Simulation summary

interstitial H in amorphous In-Ga oxide (In:Ga = 3:1), 180-atom sample no. 5 by HSE06 (relaxed in HSE06) + transition-state theory with r²SCAN prefactors (remark: a learned potential made the glass; the activation energy is too high, to judge by measurements; the highest saddle's energy is only estimated) -> activation energy of the defect's diffusivity at charge +1, 100 to 400 °C 1.56 eV, Arrhenius pre-exponential of the diffusivity as log10(D$_{0}$ in cm²/s), q = +1, T = 100–400 °C -1.2
vacant O site in amorphous In–Ga–Zn oxide (In:Ga:Zn = 1:1:2), 162-atom sample no. 3 by DD-PBE0 + transition-state theory with r²SCAN prefactors (remark: a learned potential made the glass; not checked against measurements) -> activation energy of the defect's diffusivity at charge +2, 100 to 400 °C 1.61 eV, Arrhenius pre-exponential of the diffusivity as log10(D$_{0}$ in cm²/s), q = +2, T = 100–400 °C 0.4
O-site vacancy in 1:3 In:Zn amorphous oxide (cation atomic ratio), 153-atom sample no. 3 by HISS + transition-state theory with r²SCAN prefactors (remark: a learned potential made the glass; not checked against measurements) -> activation energy of the defect's diffusivity at charge +2, 100 to 400 °C 1.87 eV, Arrhenius pre-exponential of the diffusivity as log10(D$_{0}$ in cm²/s), q = +2, T = 100–400 °C -1.1
H_i in a-In-Ga-Zn-O (In:Ga:Zn = 1:4:1), 174-atom sample no. 8 by HISS + transition-state theory with r²SCAN prefactors (remark: a learned potential made the glass; the activation energy is too high, to judge by measurements) -> activation energy of the defect's diffusivity at charge +1, 100 to 400 °C 1.59 eV, Arrhenius pre-exponential of the diffusivity as log10(D$_{0}$ in cm²/s), q = +1, T = 100–400 °C -0.5
vacant O site in amorphous In–Ga–Zn oxide (In:Ga:Zn = 1:2:1), 171-atom sample no. 5 by HSE06 + transition-state theory with r²SCAN prefactors (remark: a learned potential made the glass; not checked against measurements; corrected for the glass's own relaxation) -> activation energy of the defect's diffusivity at charge +2, 100 to 400 °C 1.57 eV, Arrhenius pre-exponential of the diffusivity as log10(D$_{0}$ in cm²/s), q = +2, T = 100–400 °C -1.1
an O vacancy in amorphous In-Zn oxide (In:Zn = 5:1), 174-atom sample no. 6 by DD-PBE0 + transition-state theory with r²SCAN prefactors (remark: a learned potential made the glass; not checked against measurements) -> activation energy of the defect's diffusivity at charge +2, 100 to 400 °C 1.28 eV, Arrhenius pre-exponential of the diffusivity as log10(D$_{0}$ in cm²/s), q = +2, T = 100–400 °C -1.0
low-density a-InGaZnO$_{4}$ (5.24 g/cm³) with interstitial H, 168-atom sample no. 7 by DD-PBE0 + transition-state theory with r²SCAN prefactors (remark: a learned potential made the glass; the activation energy is too high, to judge by measurements) -> activation energy of the defect's diffusivity at charge +1, 100 to 400 °C 1.26 eV, Arrhenius pre-exponential of the diffusivity as log10(D$_{0}$ in cm²/s), q = +1, T = 100–400 °C -1.0
O-site vacancy in 1:1 Ga:Zn amorphous oxide (cation atomic ratio), 162-atom sample no. 6 by r²SCAN + transition-state theory (remark: a learned potential made the glass; not checked against measurements) -> activation energy of the defect's diffusivity at charge +2, 100 to 400 °C 1.54 eV, Arrhenius pre-exponential of the diffusivity as log10(D$_{0}$ in cm²/s), q = +2, T = 100–400 °C -2.7
interstitial H in amorphous Ga-Zn oxide (Ga:Zn = 5:1), 174-atom sample no. 4 by HSE06 + transition-state theory with r²SCAN prefactors (remark: a learned potential made the glass; the activation energy is too high, to judge by measurements) -> activation energy of the defect's diffusivity at charge +1, 100 to 400 °C 1.59 eV, Arrhenius pre-exponential of the diffusivity as log10(D$_{0}$ in cm²/s), q = +1, T = 100–400 °C -0.7
interstitial H in amorphous Ga-Zn oxide (Ga:Zn = 2:1), mean over samples by HSE06 + transition-state theory with r²SCAN prefactors (remark: a learned potential made the glass; the activation energy is too high, to judge by measurements) -> activation energy of the defect's diffusivity at charge +1, 100 to 400 °C 1.21 eV
O-site vacancy in 1:2 Ga:Zn amorphous oxide (cation atomic ratio), 156-atom sample no. 7 by HISS + transition-state theory with r²SCAN prefactors (remark: a learned potential made the glass; not checked against measurements; corrected for the glass's own relaxation) -> activation energy of the defect's diffusivity at charge +2, 100 to 400 °C 1.57 eV, Arrhenius pre-exponential of the diffusivity as log10(D$_{0}$ in cm²/s), q = +2, T = 100–400 °C -0.7
H_i in a-In-Ga-O (In:Ga = 2:1), 180-atom sample no. 7 by HSE06 (relaxed in HSE06) + transition-state theory with r²SCAN prefactors (remark: a learned potential made the glass; the activation energy is too high, to judge by measurements) -> activation energy of the defect's diffusivity at charge +1, 100 to 400 °C 1.39 eV, Arrhenius pre-exponential of the diffusivity as log10(D$_{0}$ in cm²/s), q = +1, T = 100–400 °C -1.1
H_i in a-In-Ga-O (In:Ga = 1:5), 180-atom sample no. 8 by HSE06 + transition-state theory with r²SCAN prefactors (remark: a learned potential made the glass; the activation energy is too high, to judge by measurements) -> activation energy of the defect's diffusivity at charge +1, 100 to 400 °C 1.30 eV, Arrhenius pre-exponential of the diffusivity as log10(D$_{0}$ in cm²/s), q = +1, T = 100–400 °C -0.7
H_i in a-In-Ga-Zn-O (In:Ga:Zn = 1:3:6), 154-atom sample no. 8 by DD-PBE0 + transition-state theory with r²SCAN prefactors (remark: a learned potential made the glass; the activation energy is too high, to judge by measurements) -> activation energy of the defect's diffusivity at charge +1, 100 to 400 °C 1.22 eV, Arrhenius pre-exponential of the diffusivity as log10(D$_{0}$ in cm²/s), q = +1, T = 100–400 °C -1.1
interstitial H in amorphous In-Zn oxide (In:Zn = 1:2), 156-atom sample no. 7 by DD-PBE0 + transition-state theory with r²SCAN prefactors (remark: a learned potential made the glass; the activation energy is too high, to judge by measurements; a lower path may be missing) -> activation energy of the defect's diffusivity at charge +1, 100 to 400 °C 1.23 eV, Arrhenius pre-exponential of the diffusivity as log10(D$_{0}$ in cm²/s), q = +1, T = 100–400 °C -0.9
interstitial H in amorphous In-Sn oxide (In:Sn = 9:1), 153-atom sample no. 5 by HISS + transition-state theory with r²SCAN prefactors (remark: a learned potential made the glass; the activation energy is too high, to judge by measurements) -> activation energy of the defect's diffusivity at charge +1, 100 to 400 °C 0.99 eV, Arrhenius pre-exponential of the diffusivity as log10(D$_{0}$ in cm²/s), q = +1, T = 100–400 °C -2.6
H_i in a-In-Ga-Zn-O (In:Ga:Zn = 10:1:1), 177-atom sample no. 3 by HISS + transition-state theory with r²SCAN prefactors (remark: a learned potential made the glass; the activation energy is too high, to judge by measurements) -> activation energy of the defect's diffusivity at charge +1, 100 to 400 °C 1.30 eV, Arrhenius pre-exponential of the diffusivity as log10(D$_{0}$ in cm²/s), q = +1, T = 100–400 °C -1.1
vacant O site in amorphous In–Ga–Zn oxide (In:Ga:Zn = 3:1:2), 168-atom sample no. 1 by DD-PBE0 + transition-state theory with r²SCAN prefactors (remark: a learned potential made the glass; not checked against measurements; corrected for the glass's own relaxation) -> activation energy of the defect's diffusivity at charge +2, 100 to 400 °C 1.34 eV, Arrhenius pre-exponential of the diffusivity as log10(D$_{0}$ in cm²/s), q = +2, T = 100–400 °C -1.2
H_i in a-In-Ga-Zn-O (In:Ga:Zn = 1:1:4), mean over samples by HISS + transition-state theory with r²SCAN prefactors (remark: a learned potential made the glass; the activation energy is too high, to judge by measurements) -> activation energy of the defect's diffusivity at charge +1, 100 to 400 °C 1.35 eV
H_i in a-In-Zn-O (In:Zn = 2:1), mean over samples by r²SCAN + transition-state theory (remark: a learned potential made the glass; the activation energy is too high, to judge by measurements) -> activation energy of the defect's diffusivity at charge +1, 100 to 400 °C 1.27 eV
O-site vacancy in 1:2 In:Ga amorphous oxide (cation atomic ratio), 180-atom sample no. 7 by DD-PBE0 + transition-state theory with r²SCAN prefactors (remark: a learned potential made the glass; not checked against measurements) -> activation energy of the defect's diffusivity at charge +2, 100 to 400 °C 2.09 eV, Arrhenius pre-exponential of the diffusivity as log10(D$_{0}$ in cm²/s), q = +2, T = 100–400 °C -0.7
an O vacancy in amorphous In-Ga-Zn oxide (In:Ga:Zn = 2:1:2), mean over samples by r²SCAN + transition-state theory (remark: a learned potential made the glass; not checked against measurements) -> activation energy of the defect's diffusivity at charge +2, 100 to 400 °C 1.38 eV
H_i in a-In-Ga-Zn-O (In:Ga:Zn = 2:1:3), mean over samples by HSE06 + transition-state theory with r²SCAN prefactors (remark: a learned potential made the glass; the activation energy is too high, to judge by measurements) -> activation energy of the defect's diffusivity at charge +1, 100 to 400 °C 1.30 eV
interstitial H in amorphous In-Ga-Zn oxide (In:Ga:Zn = 1:3:2), mean over samples by HISS + transition-state theory with r²SCAN prefactors (remark: a learned potential made the glass; the activation energy is too high, to judge by measurements) -> activation energy of the defect's diffusivity at charge +1, 100 to 400 °C 1.37 eV
O vacancy in a-In$_{2}$O$_{3}$, 180-atom sample no. 1 by r²SCAN + transition-state theory (remark: a learned potential made the glass; not checked against measurements; the highest saddle's energy is only estimated; corrected for the glass's own relaxation; a lower path may be missing) -> activation energy of the defect's diffusivity at charge +2, 100 to 400 °C 0.74 eV, Arrhenius pre-exponential of the diffusivity as log10(D$_{0}$ in cm²/s), q = +2, T = 100–400 °C -2.3
H_i in a-In-Ga-O (In:Ga = 1:1), 180-atom sample no. 4 by r²SCAN + transition-state theory (remark: a learned potential made the glass; the activation energy is too high, to judge by measurements) -> activation energy of the defect's diffusivity at charge +1, 100 to 400 °C 1.21 eV, Arrhenius pre-exponential of the diffusivity as log10(D$_{0}$ in cm²/s), q = +1, T = 100–400 °C -1.6
interstitial H in amorphous In-Ga-Zn oxide (In:Ga:Zn = 2:2:1), 168-atom sample no. 6 by DD-PBE0 + transition-state theory with r²SCAN prefactors (remark: a learned potential made the glass; the activation energy is too high, to judge by measurements; corrected for the glass's own relaxation) -> activation energy of the defect's diffusivity at charge +1, 100 to 400 °C 1.25 eV, Arrhenius pre-exponential of the diffusivity as log10(D$_{0}$ in cm²/s), q = +1, T = 100–400 °C -1.5
O-site vacancy in 1:5 Ga:Zn amorphous oxide (cation atomic ratio), mean over samples by HSE06 + transition-state theory with r²SCAN prefactors (remark: a learned potential made the glass; not checked against measurements) -> activation energy of the defect's diffusivity at charge +2, 100 to 400 °C 1.52 eV
H_i in a-In-Ga-Zn-O (In:Ga:Zn = 3:2:1), 174-atom sample no. 1 by HISS + transition-state theory with r²SCAN prefactors (remark: a learned potential made the glass; the activation energy is too high, to judge by measurements) -> activation energy of the defect's diffusivity at charge +1, 100 to 400 °C 1.35 eV, Arrhenius pre-exponential of the diffusivity as log10(D$_{0}$ in cm²/s), q = +1, T = 100–400 °C -1.9
H_i in a-In-Zn-O (In:Zn = 1:5), mean over samples by HSE06 + transition-state theory with r²SCAN prefactors (remark: a learned potential made the glass; the activation energy is too high, to judge by measurements) -> activation energy of the defect's diffusivity at charge +1, 100 to 400 °C 1.13 eV
H_i in a-In-Ga-Zn-O (In:Ga:Zn = 3:1:1), 168-atom sample no. 4 by HSE06 (relaxed in HSE06) + transition-state theory with r²SCAN prefactors (remark: a learned potential made the glass; the activation energy is too high, to judge by measurements) -> activation energy of the defect's diffusivity at charge +1, 100 to 400 °C 1.08 eV, Arrhenius pre-exponential of the diffusivity as log10(D$_{0}$ in cm²/s), q = +1, T = 100–400 °C -2.2
H interstitial defect in amorphous Ga$_{2}$O$_{3}$, 180-atom sample no. 2 by r²SCAN + transition-state theory (remark: a learned potential made the glass; the activation energy is too high, to judge by measurements) -> activation energy of the defect's diffusivity at charge +1, 100 to 400 °C 1.20 eV, Arrhenius pre-exponential of the diffusivity as log10(D$_{0}$ in cm²/s), q = +1, T = 100–400 °C -1.4